BiSbAlS4Br in Cm, No. 8, -0.8% isotropic strain within the (001) plane
functional: MACE-MPA-0+D3(BJ) (machine-learned potential)
remark: without LO-TO splitting
top optical phonon: 355 cm⁻¹

BaCu2SiTe3Se in Cm, No. 8
functional: DFT-LDA
hole mass (harmonic mean over directions): 0.458 m_e

CdZn5S4Se2 in P3m1, No. 156, +2.25% [11-20]/[1-100] shear strain
functional: r2SCAN meta-GGA
lowest optical phonon at the zone centre (negative if imaginary): 29.18 cm⁻¹

C54 titanium disilicide in Fddd, No. 70, uniaxially strained by +1.2% along [001]
functional: PBEsol+DMFT
theoretical band gap: 0.0 eV
experiment: unstrained TiSi2 (face-centred orthorhombic, Fddd): band gap = 0 eV (a metal, no gap)

In3GaAs3Sb in R3m, No. 160
functional: DFT (PBEsol)
shear modulus (Hill average): 27.19 GPa
Young's modulus (Hill average): 69.93 GPa
elastic constant C11: 96.21 GPa
elastic constant C12: 37.02 GPa
elastic constant C13: 30.13 GPa
elastic constant C33: 103.1 GPa

In3GaP2Sb2 in Pmm2, No. 25
functional: optPBE-vdW
volume: 30 Å³ per atom

WCl6 in R-3
functional: HSE06+D3
theoretical band gap: 2.8 eV

MgZn3SeTe3 in R3m
functional: GW (G0W0@HSE06)
theoretical smallest direct gap: 2.803 eV

Ca2TiO4 in I4/mmm
functional: HSE06 hybrid DFT
theoretical band gap: 3.5 eV

TlGa3Al2P6 in P3m1, No. 156
functional: HISS
volume: 21 Å³ per atom

BaCaBeSb2 in Cmc21, No. 36
functional: HSE06 hybrid DFT
theoretical smallest direct gap: 0.842 eV

IrSn2 in I4/mcm, No. 140
functional: HSE12
theoretical band gap: 0.0 eV
experiment: IrSn2 (Fm-3m): band gap = 0 eV (a metal, no gap)